Calculated properties

[optB88-vdW] RbCuTe3 (C2/c), (001) surface, 15.4 Å film (remark: doubtful: it includes the strain energy of another functional's geometry): specific surface energy = 0.3 J/m^2
[HISS] (101)-oriented Ti4Ru5Ge surface (P4/mmm), 9.0 Å thick (remark: doubtful: it includes the strain energy of another functional's geometry): specific surface energy = 3.3 J/m^2
[DFT-HSE06] (10-10)-oriented Co2Pd surface (P-62m), 7.8 Å thick (remark: doubtful: it includes the strain energy of another functional's geometry): specific surface energy = 1.3 J/m^2
[r²SCAN+rVV10] (10-10)-oriented Pd7Cu4Ga surface (P-3m1), 11.0 Å thick: specific surface energy = 2.0 J/m^2
[DFT-r2SCAN] (001)-oriented Ag2Zn3Ga2 surface (C2/m), 13.0 Å thick: specific surface energy = 0.7 J/m^2
[DFT-r2SCAN] BaRuV2O8 (P-3m1), (10-10) surface, 4.8 Å film: specific surface energy = 1.4 J/m^2
[r²SCAN+SOC] (11-20)-oriented CaYRh4Sn2 surface (P-6m2), 8.9 Å thick (remark: doubtful: it includes the strain energy of another functional's geometry): specific surface energy = 1.3 J/m^2
[PET-OMAD-S (machine-learned potential)] (001)-oriented Au4Si surface (C222_1), 11.7 Å thick: specific surface energy = 0.8 J/m^2
[MACE-MPA-0 (machine-learned potential)] (100)-oriented SrScPd2Al surface (I-4m2), 4.3 Å thick: specific surface energy = 0.9 J/m^2
[r²SCAN+SOC] (010)-oriented ordered InP0.2As0.2Sb0.6 surface (Imm2), 6.7 Å thick (remark: doubtful: it includes the strain energy of another functional's geometry): specific surface energy = 0.5 J/m^2
[MACE-MPA-0 (machine-learned potential)] Mg2La3Au3Sn (Amm2), (010) surface, 6.5 Å film: specific surface energy = 0.9 J/m^2
[DFT-r2SCAN] (11-20)-oriented Ti4InGeN2 surface (P-6m2), 4.5 Å thick: specific surface energy = 1.9 J/m^2
[DFT-PBEsol] (10-10)-oriented MgCu3Zn2 surface (P6_3/mmc), 10.8 Å thick: specific surface energy = 1.6 J/m^2
[rVV10+SOC] (110)-oriented FePt2Zn surface (P4/mmm), 5.9 Å thick (remark: doubtful: it includes the strain energy of another functional's geometry): specific surface energy = 1.9 J/m^2
[PET-OMAD-S (machine-learned potential)] K2TlCl3 (Immm), (001) surface, 6.7 Å film: specific surface energy = 0.3 J/m^2
[r²SCAN+SOC] Nb4B2SnAs (P-6m2), (11-20) surface, 5.0 Å film (remark: doubtful: it includes the strain energy of another functional's geometry): specific surface energy = 2.5 J/m^2